r2SCAN predicts that tetragonal LaRh2Zn2B (space group P4/mmm) has an imaginary part of the interband dielectric function at 3 eV of 12 and an imaginary part of the interband dielectric function at 5 eV of 7.5.
r2SCAN predicts that monoclinic Na3CeNp2S6 (space group C2/m) has a largest sphere-integrated spin magnetic moment of 3.62 μ_B.
r2SCAN predicts that monoclinic SrRhSn (space group C2/m) has a calculated band-gap energy (incl. SOC) of 0.00 eV.
r2SCAN gives Sr3CaO4 (space group Cmmm) a formation energy per atom of -3.0 eV atom⁻¹.
r²SCAN+rVV10 gives Ba6AuP2 (space group C2/m) a formation energy per atom of -0.8 eV atom⁻¹.
r2SCAN predicts that tetragonal La8RhGe5 (space group I-4) has a rhodium electric field gradient (Vzz) of -18.2 ×10²¹ V/m² and an electric field gradient asymmetry η at the rhodium nucleus of 0.00.
r²SCAN+U predicts that triclinic V2OF5 (space group P1) has a hole eff. mass (8° from [1−10]) of 6.1 mₑ and a hole eff. mass (8° from [01−1]) of 29 mₑ.
r²SCAN+U gives rhombohedral RbHg2UI6 (space group R-3) a calculated electronic band gap of 1.0 eV.